Computed values

Compound  Space group  experiment  Theory  Result
LaTeCl  Pnma  -  HSE06  calculated minimum vertical gap between the valence and conduction bands 1.54 eV
monoclinic CaGaSiN3  Cc  -  HSE06  calculated minimum vertical gap between the valence and conduction bands 4.93 eV; ρ_calc 4.14 g/cm³; ΔE vs. competing phases -11 meV per atom
orthorhombic BaSe  Cmcm  BaSe (phase not stated): smallest direct gap = 3.66 eV (2 K, at X)  HSE06  calculated minimum vertical gap between the valence and conduction bands 2.57 eV
trigonal GeBr2  P-3m1  -  HSE06  calculated minimum vertical gap between the valence and conduction bands 2.99 eV
ferroelectric LiTaO3  R3c  smallest direct gap = 4.9 eV (298 K)  HSE06  calculated minimum vertical gap between the valence and conduction bands 5.41 eV
tetragonal CuO  P4_2/mmc  -  r2SCAN  calculated minimum vertical gap between the valence and conduction bands 0.83 eV
monoclinic Li2CeBr2Cl4  C2/m  -  HSE06  calculated minimum vertical gap between the valence and conduction bands 2.79 eV
cubic Ba2TiSnO6  Fm-3m  -  r²SCANh  calculated minimum vertical gap between the valence and conduction bands 4.41 eV; ρ_calc 6.72 g/cm³
orthorhombic Cs2Cu2HfSe4  C222  -  HSE06  calculated minimum vertical gap between the valence and conduction bands 3.02 eV
monoclinic LiPSe3  C2/m  -  HSE06  calculated minimum vertical gap between the valence and conduction bands 2.14 eV
SnNCl  Pmmn  -  HSE06  calculated minimum vertical gap between the valence and conduction bands 2.20 eV
triclinic BiAuBr6  P-1  -  r²SCAN+rVV10  calculated minimum vertical gap between the valence and conduction bands 0.99 eV
trigonal Li2TiCl6  P-31m  -  HSE06  calculated minimum vertical gap between the valence and conduction bands 3.12 eV
triclinic NbO2(CNO)  P1  -  r²SCAN+rVV10  calculated minimum vertical gap between the valence and conduction bands 2.51 eV
monoclinic Sb2IBrF4  Pm  -  HSE06  calculated minimum vertical gap between the valence and conduction bands 4.21 eV
rhombohedral Tl2Sn2Te3  R-3m  -  HSE06  calculated minimum vertical gap between the valence and conduction bands 0.43 eV